{"formula": "Au2AgZn", "sg": "P4/mmm", "case": "(110) slab, d_slab = 6.3 Å", "xc": "DFT-r2SCAN", "mean NN distance [Å]": 2.704, "vertical distance between the film's topmost and bottommost nuclei [Å]": 4.532, "minimum distance between any two atoms [Å]": 2.619}
{"formula": "W2NCl8", "sg": "P-1", "xc": "HSE12s", "near-Fermi-level density of states (DOS, window half-width ≈ 0.4 eV) [states/eV per atom]": 0.255}
{"formula": "Ga6As5Sb", "sg": "P3m1", "case": "neutral O interstitial, 36-atom simulation cell", "xc": "DFT-HSE06", "calculated width of the largest electronic gap close to EF [eV]": 0.594, "calculated energy gap between occupied and unoccupied states [eV]": 0.594}
{"formula": "W4SnS10", "sg": "Cm", "xc": "HISS", "remark": "doubtful: the gap is so narrow that the bands may be inverted", "conduction-band effective mass [m_0]": 0.25}